monoclinic Ga2O3(100) covered by orthorhombic PbZrO3(001), lattice match 2 by r²SCAN+rVV10 with HSE06 band edges => valence band offset (film relative to the substrate) 1.05 eV, conduction band offset (film relative to the substrate) 0.419 eV